First-principles data

isolated slab with 8 metal-atom layers built from bulk antipolar Pbca HfO2 in the (201) orientation, Miller indices referred to a 10.0 × 5.2 × 5.0 Å cell, 6 H2O adsorbed per 74 Å² surface cell on each side by r²SCAN+rVV10 (remark: not checked against measurements) => spacing between cation layers 1 and 2 (counted from the surface, mean of both faces) 1.666 Å, spacing between cation layers 2 and 3 (counted from the surface, mean of both faces) 1.818 Å, spacing between cation layers 3 and 4 (counted from the surface, mean of both faces) 1.761 Å, spacing between cation layers 4 and 5 (counted from the surface, mean of both faces) 1.786 Å
a free-standing (011) film of 8 cation layers cut from polar orthorhombic (Pca21) ZrO2, polar axis c, with 1 × (3 O replaced by 2 N) on each face per 38 Å² cell by r²SCAN+rVV10 (remark: not checked against measurements) => spacing between cation layers 1 and 2 (counted from the polarization's positive face) 1.630 Å, spacing between cation layers 3 and 4 (counted from the polarization's positive face) 1.707 Å